DFT results

beta-Si₃N₄ [No. 176], substitutional Au impurity at the Si site, N↑ − N↓ equivalent to 0 μB at q = -1 and 1 μB at q = -2, higher-lying local minimum at q = -1 by r2SCAN meta-GGA (remark: a lower electronic state was found; such values missed their lab check) => lattice relaxation energy in charge state -1, starting from the relaxed structure of charge state -2 0.58 eV, SHR in charge state -1, from the geometry of charge state -2 16, effective vibrational energy ħΩ of the charge -1 state along the -1/-2 configuration coordinate 26 meV, lattice relaxation energy in charge state -2, starting from the relaxed structure of charge state -1 0.61 eV, SHR in charge state -2, from the geometry of charge state -1 16, effective vibrational energy ħΩ of the charge -2 state along the -1/-2 configuration coordinate 27 meV
reduced-density amorphous InGaZnO₄ (ρ = 5.53 g cm⁻³), O atom (bonded to 2 Ga and 1 Zn; 3.33 Å from the defect) at interstitial H (charge -1; as a hydroxyl; nearest metals Zn at 2.6 Å, In at 2.8 Å, Ga at 2.9 Å, Ga at 2.9 Å and In at 3.1 Å) by r2SCAN meta-GGA (remark: such values missed their lab check; a learned potential made the glass; it may ionize in a larger cell; metals trap two of the electrons, and in HSE06 such forms are almost never as stable as charge +1) => C_Q (e²qQ/h) of ¹⁷O 4.82 MHz, asymmetry parameter η of the electric field gradient tensor 0.38